DFT results

formula  space group  system  theory  remark  phonon MFP Λ at κ_cum/κL = 50% [nm]
ZnInGaO4  R3m  Fe on Ga's site, ordered model, charge +1, 4 unpaired electrons, no free-carrier scattering, 1e20 defects/cm³, 300 K, relaxation-time approximation  PBEsol (partly with r²SCAN force constants) + T-matrix and Boltzmann transport  the same calculation in r2SCAN missed its lab check on dopants that give free carriers; the defect's scattering is probably a little low; leaves out scattering by the defect's spin or reorientation; the change in the bonds probably reaches beyond the atoms calculated; the real, disordered material conducts heat much less well  170